DFT results

Calculations on Sn2PtS4Se2 (No. 12) (-0.5% biaxial strain in the (100) plane) with DFT (r2SCAN) yield a calculated band gap Eg of 0.78 eV. With hybrid DFT (HSE06), we obtain for 2H-ZnS (+2% biaxial strain in the (10-10) plane) a calculated band gap Eg of 3.19 eV. Measurements on unstrained ZnS (2H, P63mc) find a band gap of 3.91 eV (2 K, gap at Gamma). Calculations on Ge5C (No. 119) with DFT (r2SCAN) yield a lattice parameter along the a axis of 3.748 angstrom, a unit-cell edge length c of 16.10 angstrom, a volumetric mass density of 5.508 g cm⁻³ and an average nearest-neighbor distance of 2.270 angstrom. With hybrid DFT (HSE06), we obtain for Ru2IrNi2Al5 (No. 99) (+1.5% uniaxial strain along [100]) a calculated band gap Eg of 0.00 eV. Calculations on Rb2AuI (No. 160) with DFT-PBEsol yield an effective mass of electrons of 0.36 m0. Calculations on Mg3CdO4 (Pmm2) with optB86b-vdW yield a calculated band gap Eg of 1.13 eV. Calculations on Ag2ZnSnS3Se (No. 8) with DFT (r2SCAN) yield a lowest Γ-point phonon frequency excluding acoustic modes (imaginary reported as negative) of 39.92 1/cm. Calculations on MnIr2 (No. 65) (+2.4% uniaxial strain along [010]) with DFT-PBEsol (remark: without LO-TO splitting) yield a highest optical phonon frequency at Γ of 250 1/cm. Calculations on RuRh4Al5 (No. 83) with DFT-PBEsol yield an average volume per atom of 13.1 Å³ per atom. With PET-OMAD-S+D3(BJ) (machine-learned potential), we obtain for Cd4Zn2Se3STe2 (No. 5) a bulk modulus B of 57 GPa. Calculations on KYIn2I2Cl4 (No. 1) with PET-OMAD-S (machine-learned potential) (remark: doubtful: the cell and its end members may not have kept one structure) yield a formation energy referenced to the R3 phases of KYIn2Cl6 and KYIn2I6 of 3.381 meV per atom. Calculations on AuAsTe4 (No. 12) (-0.75% uniaxial strain along [100]) with DFT-PBEsol yield a distance from gold to the furthest atom in its first coordination sphere of 2.842 angstrom and a mean transverse strain ε_trans of 0.300 %. With DFT-PBEsol, we obtain for TiRuRh2 (P4/mmm) (on the lattice of TiRuNi2) a basal-plane ρe-ph at room temperature of 11.45 uOhm cm, a phonon resistivity ρph parallel to c at room temperature of 10.14 uOhm cm, an electron-phonon coupling constant λ of 0.584 and an electronic mean free path ℓ at room temperature of 6.012 nm. With DFT (LDA), we obtain for CsAgC2 (P4/mmm) a lowest Γ-point phonon frequency excluding acoustic modes (imaginary reported as negative) of 23.70 1/cm. Calculations on Ta3Mo2 (No. 166) with DFT (r2SCAN) yield a lattice parameter along the a axis of 4.524 angstrom, a unit-cell edge length c of 14.33 angstrom, a volumetric mass density of 14.41 g cm⁻³ and an average nearest-neighbor distance of 2.748 angstrom. Calculations on ordered Al0.25In0.75S (No. 221) with DFT-PBEsol yield a lowest Γ-point phonon frequency excluding acoustic modes (imaginary reported as negative) of -92.74 1/cm. With DFT (r2SCAN), we obtain for KCaBiI6 (No. 149) (+0.8% biaxial strain in the (0001) plane) a lattice parameter along the a axis of 8.045 angstrom, a unit-cell edge length c of 7.571 angstrom, a volumetric mass density of 4.108 g cm⁻³, an average nearest-neighbor distance of 3.159 angstrom, a distance from bismuth to the closest atom in its first coordination shell of 3.104 angstrom and a distance from bismuth to the furthest atom in its first coordination sphere of 3.104 angstrom. With hybrid DFT (HSE06), we obtain for MgIn2S4 (No. 111) (on the lattice of MgIn2Se4) a calculated minimum vertical band gap of 2.364 eV. With SCAN0, we obtain for ZnAl2O4 spinel (Fd-3m) (-2% biaxial strain in the (110) plane) a calculated minimum vertical band gap of 7.201 eV. With DFT-PBEsol, we obtain for LaLuCo2Si2 (Imma) a G_Hill of 34.70 GPa, an E_VRH of 88.52 GPa, a maximum phonon frequency at Γ (simulation cell) of 385.1 1/cm, a polycrystalline Poisson's ratio ν (Hill average) of 0.276, a polycrystalline longitudinal elastic wave velocity vl of 3.826 km s⁻¹ and a vt (polycrystal) of 2.130 km s⁻¹. Calculations on Ca2AuMg (No. 123) (on the lattice of Ca2AuAg) with DFT (LDA) yield a density of states within about 0.2 eV of the Fermi energy of 0.730 states/eV per atom and an average vF of 4.911 10⁵ m/s. With PET-OMat-S (machine-learned potential), we obtain for ordered Cd1.5Zn0.5In (No. 123) (remark: doubtful: it relaxed to a cell whose proportions differ from the given one's by over 8%; without LO-TO splitting) a highest optical phonon frequency at Γ of 115 1/cm. Calculations on Ba2HfTaO6 (P4/mmm) with DFT-PBEsol yield a resistivity ρ at 300 K of 19.7 uOhm cm. With TM, we obtain for Sr3Hf2PbO9 (P-3m1) a formation energy from the elements of -2.91 eV atom⁻¹.